Simulation summary

1. rhombohedral Bi2HfO6Pb (R3, No. 146), lattice fixed to that of CaBi2HfO6: r2SCANh computed smallest direct gap 3.328 eV
2. trigonal Cd3Pb3SSe5 (P3m1, No. 156): HSE06 computed band gap 1.50 eV
3. TiCrPd4 (C2/m): AM05 (remark: not the ground state; doubtful: it includes the strain energy of another functional's geometry) formation enthalpy -0.33 eV/atom
4. tetragonal Al5LaPd (P4/mmm, No. 123): HSE06 V/N 19.5 A^3/atom